First-principles data

Compound & System & Method & Remark & Result \\
\hline
gas-phase abstraction (η6-ethylbenzene)(η4-1,3-butadiene)ruthenium + O → Ru(cyclo[C(CH$_2$CH$_2$)CHCHCHCHCH])(CH$_2$CHCHCH$_2$) + OH & PhEt: ethylbenzene & PBE0-D3(BJ)//ωB97X-D3(BJ) (ωB97X-V for some structures) & the same calculation in ωB97M-V missed its lab check on activation energies; the saddle lies below the separated products & 298 K activation enthalpy for the triplet channel measured from the separated-reactant asymptote -115.5 kJ mol⁻¹ \\
gas-phase reaction TiF$_4$ + CH$_3$CH$_2$OH → Ti(CH$_3$CH$_2$O)F$_3$ + HF & - & PBE0-D3(BJ)//ωB97X-D3(BJ) & the same calculation in ωB97M-V missed its lab check on activation energies; the saddle lies below the separated products & Δ‡H at 298 K (singlet PES, referenced to separated reactants) 12.0 kJ mol⁻¹ \\